DFT results

OH-terminated m-HfO2(-111) (terminal OH: 2.3 nm⁻², bridging OH: 2.3 nm⁻²), surface Hf atom (bonded to 6 O, and to Br of the adsorbate; 2.0 Å below the adsorbate-free surface's top heavy atom) beside reacted HBr (split into Br (on Hf) and H (on O)), adsorbate coverage of 0.76 per nm² by r2SCAN+rVV10 (remark: other products may be lower) -> shortest bond length Hf-O 2.06 Å, longest bond length Hf-O 2.21 Å, bond length Hf-Br (to the adsorbate) 2.75 Å